Calculations on Cd2Sn2S3Te (Pmmm) (pressure: 2 GPa) with WC yield a volume per atom of 23.1 Å³ per atom.

Calculations on YAu2 (I4/mmm) with PBE yield an in-plane ρλ product of 17.57 10⁻¹⁶ Ω m² and a product of resistivity and electron mean free path along the c direction of 13.64 10⁻¹⁶ Ω m².

With PBEsol, we obtain for a 2D sheet of ordered TiTe1.5S0.5 (in-plane ε_xx = ε_yy = -1.5%) (remark: doubtful) a work function φ of 4.96 eV.

Calculations on high-temperature V3O5 (C2/c) (-3% biaxial strain in the (001) plane, other dimensions held) with LDA yield a calculated band gap of 0.00 eV. In the lab, unstrained V3O5 (P2/c) shows an optical gap of 0.62 eV (298 K).